Relaxed structures from a DFT study of CC(O)CHC(CF2)O adsorbed on Al/Cu-terminated η2-CuAl(001) (axes b < c < a)

They can include metastable forms and reference structures, such as a clean host or a free molecule. Learned potentials proposed many of the starting structures, and made any amorphous part.

A slab (Al60C5Cu55F2HO2), relaxed in rev-vdW-DF2 with the first 80 atoms held:
125
Lattice="11.861 0 0 -5.7262 10.3872 0 0 0 27.5" pbc="T T F"
Al 3.222 1.439 6
Cu 5.719 1.651 6.026
Al -0.295 3.516 6
Cu 2.202 3.728 6.026
Al 8.048 5.594 6
Cu -1.315 5.806 6.026
Al 4.531 7.671 6
Cu 7.028 7.883 6.026
Al 1.013 9.749 6
Cu 3.511 9.961 6.026
Al 8.217 1.863 6.053
Al 4.699 3.94 6.053
Al 1.182 6.018 6.053
Al -2.335 8.095 6.053
Al 6.008 10.173 6.053
Cu 1.074 1.818 7.314
Cu 9.417 3.895 7.314
Cu 5.9 5.973 7.314
Cu 2.382 8.05 7.314
Cu -1.135 10.128 7.314
Cu 10.333 1.429 7.399
Cu 6.815 3.507 7.399
Cu 3.298 5.584 7.399
Cu -0.219 7.662 7.399
Cu -3.737 9.739 7.399
Al 5.745 1.694 8.638
Al 2.228 3.772 8.638
Al -1.29 5.849 8.638
Al 7.054 7.926 8.638
Al 3.536 10.004 8.638
Al 2.954 0.985 8.86
Al -0.563 3.063 8.86
Al 7.78 5.14 8.86
Al 4.263 7.217 8.86
Al 0.745 9.295 8.86
Al 0.163 0.276 9.083
Al 8.507 2.353 9.083
Al 4.989 4.431 9.083
Al 1.472 6.508 9.083
Al -2.046 8.586 9.083
Cu 7.436 0.541 10.321
Cu 3.919 2.618 10.321
Cu 0.401 4.696 10.321
Cu -3.116 6.773 10.321
Cu 5.227 8.851 10.321
Cu 4.834 0.152 10.406
Cu 1.317 2.229 10.406
Cu -2.201 4.307 10.406
Cu 6.143 6.384 10.406
Cu 2.625 8.462 10.406
Al 9.552 0.107 11.668
Cu 0.189 0.319 11.694
Al 2.686 0.531 11.72
Al 6.035 2.185 11.668
Cu 8.532 2.397 11.694
Al -0.832 2.608 11.72
Al 2.517 4.262 11.668
Cu 5.015 4.474 11.694
Al 7.512 4.686 11.72
Al -1 6.34 11.668
Cu 1.497 6.551 11.694
Al 3.995 6.763 11.72
Al -4.518 8.417 11.668
Cu -2.02 8.629 11.694
Al 0.477 8.841 11.72
Cu 7.404 0.486 12.982
Cu 3.886 2.564 12.982
Cu 0.369 4.641 12.982
Cu -3.148 6.718 12.982
Cu 5.195 8.796 12.982
Cu 4.802 0.097 13.067
Cu 1.284 2.175 13.067
Cu -2.233 4.252 13.067
Cu 6.111 6.33 13.067
Cu 2.593 8.407 13.067
Al 0.214 0.362 14.305
Al 8.557 2.44 14.305
Al 5.04 4.517 14.305
Al 1.523 6.595 14.305
Al -1.995 8.672 14.305
Al 5.79 1.753 14.522
Al 2.257 3.837 14.523
Al -1.233 5.926 14.518
Al 7.062 7.91 14.618
Al 3.522 10.073 14.553
Al 2.986 1.043 14.745
Al -0.536 3.108 14.745
Al 4.254 7.221 14.67
Al 0.735 9.354 14.743
Al 7.842 5.17 14.79
Cu 5.426 9.284 15.993
Cu -3.805 9.624 16.028
Cu 10.243 1.299 16.066
Cu 6.694 3.352 16.07
Cu 3.247 5.387 16.059
Cu -0.27 7.508 16.081
Cu 7.718 0.963 16.197
Cu 4.153 3 16.153
Cu 0.652 5.132 16.193
Cu -2.875 7.232 16.183
Al 8.868 3.093 17.145
Al 2.031 7.25 17.082
Cu 4.526 7.271 17.067
Al -1.594 9.277 17.129
Cu 0.915 9.418 17.246
Al 0.511 0.901 17.253
Cu 3.022 1.112 17.27
Al 5.535 1.281 17.312
Cu -0.513 3.214 17.251
Al 1.97 3.359 17.303
Cu 7.717 5.345 17.294
Al -1.592 5.469 17.304
Al 5.2 4.707 17.624
Al 3.442 9.695 17.557
Al 7.006 8.144 17.667
C 6.204 6.44 18.072
O 6.349 9.161 19.059
C 5.329 6.33 19.204
O 4.81 5.112 19.41
C 5.192 8.799 19.618
C 4.164 9.875 19.58
F 10.407 0.742 19.858
C 4.774 7.487 19.854
H 3.86 7.347 20.434
F 3.13 9.663 20.468

A slab (Al60C5Cu55F2HO2), relaxed in rev-vdW-DF2 with the first 80 atoms held:
125
Lattice="11.861 0 0 -5.7262 10.3872 0 0 0 27.5" pbc="T T F"
Al 3.222 1.439 6
Cu 5.719 1.651 6.026
Al -0.295 3.516 6
Cu 2.202 3.728 6.026
Al 8.048 5.594 6
Cu -1.315 5.806 6.026
Al 4.531 7.671 6
Cu 7.028 7.883 6.026
Al 1.013 9.749 6
Cu 3.511 9.961 6.026
Al 8.217 1.863 6.053
Al 4.699 3.94 6.053
Al 1.182 6.018 6.053
Al -2.335 8.095 6.053
Al 6.008 10.173 6.053
Cu 1.074 1.818 7.314
Cu 9.417 3.895 7.314
Cu 5.9 5.973 7.314
Cu 2.382 8.05 7.314
Cu -1.135 10.128 7.314
Cu 10.333 1.429 7.399
Cu 6.815 3.507 7.399
Cu 3.298 5.584 7.399
Cu -0.219 7.662 7.399
Cu -3.737 9.739 7.399
Al 5.745 1.694 8.638
Al 2.228 3.772 8.638
Al -1.29 5.849 8.638
Al 7.054 7.926 8.638
Al 3.536 10.004 8.638
Al 2.954 0.985 8.86
Al -0.563 3.063 8.86
Al 7.78 5.14 8.86
Al 4.263 7.217 8.86
Al 0.745 9.295 8.86
Al 0.163 0.276 9.083
Al 8.507 2.353 9.083
Al 4.989 4.431 9.083
Al 1.472 6.508 9.083
Al -2.046 8.586 9.083
Cu 7.436 0.541 10.321
Cu 3.919 2.618 10.321
Cu 0.401 4.696 10.321
Cu -3.116 6.773 10.321
Cu 5.227 8.851 10.321
Cu 4.834 0.152 10.406
Cu 1.317 2.229 10.406
Cu -2.201 4.307 10.406
Cu 6.143 6.384 10.406
Cu 2.625 8.462 10.406
Al 9.552 0.107 11.668
Cu 0.189 0.319 11.694
Al 2.686 0.531 11.72
Al 6.035 2.185 11.668
Cu 8.532 2.397 11.694
Al -0.832 2.608 11.72
Al 2.517 4.262 11.668
Cu 5.015 4.474 11.694
Al 7.512 4.686 11.72
Al -1 6.34 11.668
Cu 1.497 6.551 11.694
Al 3.995 6.763 11.72
Al -4.518 8.417 11.668
Cu -2.02 8.629 11.694
Al 0.477 8.841 11.72
Cu 7.404 0.486 12.982
Cu 3.886 2.564 12.982
Cu 0.369 4.641 12.982
Cu -3.148 6.718 12.982
Cu 5.195 8.796 12.982
Cu 4.802 0.097 13.067
Cu 1.284 2.175 13.067
Cu -2.233 4.252 13.067
Cu 6.111 6.33 13.067
Cu 2.593 8.407 13.067
Al 0.214 0.362 14.305
Al 8.557 2.44 14.305
Al 5.04 4.517 14.305
Al 1.523 6.595 14.305
Al -1.995 8.672 14.305
Al 5.77 1.761 14.521
Al 2.284 3.848 14.513
Al 7.052 8.005 14.543
Al 3.585 10.06 14.511
Al -1.276 5.85 14.605
Al 2.972 1.027 14.739
Al 7.782 5.155 14.702
Al 4.263 7.276 14.741
Al 0.776 9.347 14.726
Al -0.503 3.098 14.794
Cu -2.914 7.213 16.03
Cu -0.301 7.562 16.023
Cu 7.67 0.919 16.118
Cu 10.227 1.265 16.05
Cu 6.771 3.312 16.056
Cu 3.233 5.435 16.075
Cu -3.816 9.596 16.089
Cu 4.173 3.056 16.185
Cu 0.635 5.147 16.175
Cu 5.51 9.267 16.198
Al 0.536 1.006 17.14
Al 5.531 5.17 17.055
Cu 8.024 5.205 17.128
Al 1.902 7.195 17.135
Cu 3.01 1.142 17.237
Cu 4.416 7.338 17.241
Cu 0.831 9.424 17.232
Al 5.486 1.269 17.288
Cu -0.621 3.246 17.317
Al 1.927 3.389 17.295
Al -1.69 9.217 17.331
Al 3.326 9.59 17.296
Al 8.728 2.564 17.611
Al -1.327 5.988 17.624
Al 6.913 7.632 17.574
C -2.145 4.294 18.114
F -1.922 8.514 19.125
C 8.742 4.183 19.155
C -1.988 6.985 19.315
O 7.519 7.652 19.317
O 8.243 2.956 19.37
C -3.458 6.674 19.486
C 8.006 5.343 19.642
H 6.989 5.162 20
F -1.289 6.817 20.471

A slab (Al60C5Cu55F2HO2), relaxed in rev-vdW-DF2 with the first 80 atoms held:
125
Lattice="11.861 0 0 -5.7262 10.3872 0 0 0 27.5" pbc="T T F"
Al 3.222 1.439 6
Cu 5.719 1.651 6.026
Al -0.295 3.516 6
Cu 2.202 3.728 6.026
Al 8.048 5.594 6
Cu -1.315 5.806 6.026
Al 4.531 7.671 6
Cu 7.028 7.883 6.026
Al 1.013 9.749 6
Cu 3.511 9.961 6.026
Al 8.217 1.863 6.053
Al 4.699 3.94 6.053
Al 1.182 6.018 6.053
Al -2.335 8.095 6.053
Al 6.008 10.173 6.053
Cu 1.074 1.818 7.314
Cu 9.417 3.895 7.314
Cu 5.9 5.973 7.314
Cu 2.382 8.05 7.314
Cu -1.135 10.128 7.314
Cu 10.333 1.429 7.399
Cu 6.815 3.507 7.399
Cu 3.298 5.584 7.399
Cu -0.219 7.662 7.399
Cu -3.737 9.739 7.399
Al 5.745 1.694 8.638
Al 2.228 3.772 8.638
Al -1.29 5.849 8.638
Al 7.054 7.926 8.638
Al 3.536 10.004 8.638
Al 2.954 0.985 8.86
Al -0.563 3.063 8.86
Al 7.78 5.14 8.86
Al 4.263 7.217 8.86
Al 0.745 9.295 8.86
Al 0.163 0.276 9.083
Al 8.507 2.353 9.083
Al 4.989 4.431 9.083
Al 1.472 6.508 9.083
Al -2.046 8.586 9.083
Cu 7.436 0.541 10.321
Cu 3.919 2.618 10.321
Cu 0.401 4.696 10.321
Cu -3.116 6.773 10.321
Cu 5.227 8.851 10.321
Cu 4.834 0.152 10.406
Cu 1.317 2.229 10.406
Cu -2.201 4.307 10.406
Cu 6.143 6.384 10.406
Cu 2.625 8.462 10.406
Al 9.552 0.107 11.668
Cu 0.189 0.319 11.694
Al 2.686 0.531 11.72
Al 6.035 2.185 11.668
Cu 8.532 2.397 11.694
Al -0.832 2.608 11.72
Al 2.517 4.262 11.668
Cu 5.015 4.474 11.694
Al 7.512 4.686 11.72
Al -1 6.34 11.668
Cu 1.497 6.551 11.694
Al 3.995 6.763 11.72
Al -4.518 8.417 11.668
Cu -2.02 8.629 11.694
Al 0.477 8.841 11.72
Cu 7.404 0.486 12.982
Cu 3.886 2.564 12.982
Cu 0.369 4.641 12.982
Cu -3.148 6.718 12.982
Cu 5.195 8.796 12.982
Cu 4.802 0.097 13.067
Cu 1.284 2.175 13.067
Cu -2.233 4.252 13.067
Cu 6.111 6.33 13.067
Cu 2.593 8.407 13.067
Al 0.214 0.362 14.305
Al 8.557 2.44 14.305
Al 5.04 4.517 14.305
Al 1.523 6.595 14.305
Al -1.995 8.672 14.305
Al 5.739 1.763 14.509
Al 2.284 3.836 14.506
Al -1.258 5.911 14.528
Al 7.117 8.009 14.506
Al 3.604 10.059 14.506
Al -0.534 3.111 14.749
Al 4.308 7.231 14.73
Al 2.97 1.037 14.76
Al 7.8 5.202 14.754
Al 0.745 9.301 14.771
Cu 7.628 0.85 15.918
Cu 10.242 1.286 16.028
Cu 6.764 3.337 16.005
Cu 3.215 5.416 16.059
Cu -0.326 7.501 16.074
Cu 5.474 9.244 16.081
Cu -3.86 9.624 16.112
Cu 4.213 3.026 16.195
Cu 0.639 5.093 16.179
Cu -2.882 7.176 16.157
Al 5.419 5.103 17.109
Al 1.872 7.183 17.126
Al -1.651 9.285 17.129
Cu 4.344 7.343 17.223
Cu 3.085 1.124 17.28
Cu -0.383 3.182 17.282
Al 2.033 3.338 17.279
Cu 7.879 5.217 17.285
Al -1.561 5.385 17.311
Al 6.811 7.511 17.275
Al 3.304 9.581 17.3
Al 5.649 1.374 17.41
Cu 0.785 9.416 17.362
Al 0.558 0.839 17.557
Al 8.388 2.831 17.773
C 10.125 2.023 18.039
C 10.287 0.898 18.866
O 7.3 1.679 18.881
O 11.497 0.365 19.073
C 9.15 0.114 19.34
C 7.777 0.504 19.326
C 1.022 9.852 19.436
H 3.651 9.637 19.97
F -0.145 10.298 20.029
F 1.425 8.744 20.143
